monoclinic cadmium mercury telluride (CdHg₂Te₃) (C2, #5), Bi replacing Te (2-fold site), doped with 16.7% bismuth by optB88-vdW → theoretical gap between filled and empty levels 0.000 eV
RuAl2 (I4/mmm), Au substituting for Ru, 1 in 9 by WC (remark: doubtful: the moment doesn't fit the electron count, so bands are partly filled on this k-mesh) → theoretical gap between filled and empty levels 0.000 eV
Ga2In3As5 (Cm), Ge substituting for In (site 3 of 3), 1 in 9 by r2SCAN meta-GGA → theoretical gap between filled and empty levels 0.000 eV
tungsten sulfide (WS₂), neutral W-on-S antisite defect in a sheet, 36 atoms per supercell by HSE06@PBE → theoretical gap between filled and empty levels 1.165 eV, net spin moment of the cell 2 μB, largest spin moment on one atom 1.232 μB
zinc blende InSb (F4̄3m, #216) by r2SCAN meta-GGA → theoretical gap between filled and empty levels 0.016 eV
Y4ZnP4O (P-43m), F substituting for O, 1 in 4 by DFT (PBEsol) → theoretical gap between filled and empty levels 0.000 eV
low-temperature Li₃AsO₄, N replacing O (site 3 of 3), substitution level 1/16 by HSE06@PBE → theoretical gap between filled and empty levels 2.590 eV, net spin moment of the cell 1 μB, largest spin moment on one atom 0.287 μB
In3GaTe2Se2 (P3m1), Cl substituting for Se (next to 3 Ga), 1 in 8 by PBE+D4 (remark: doubtful: the moment doesn't fit the electron count, so bands are partly filled on this k-mesh) → theoretical gap between filled and empty levels 0.000 eV
monoclinic In₃Ga₂P₃As₂ (Cm, #8), neutral vacant In site (next to 4 P), 30 atoms per supercell by PBEsol+D3 → theoretical gap between filled and empty levels 0.000 eV
trigonal HfSeS (P3m1, #156), Ga replacing Hf (site 1 of 2), substitution level 1/8 by vdW-DF-cx → theoretical gap between filled and empty levels 0.000 eV
orthorhombic Sn₃GeO₈ (Immm, #71), neutral vacant Sn site (site 2 of 2), 24 atoms per supercell by HSE06 hybrid DFT → theoretical gap between filled and empty levels 0.248 eV, net spin moment of the cell 4 μB, largest spin moment on one atom 0.559 μB
WMo3S4Se4 (P3m1) by GFN1-xTB (tight binding) (remark: doubtful: it relaxed to a cell whose proportions differ from the given one's by over 8%) → theoretical gap between filled and empty levels 0.104 eV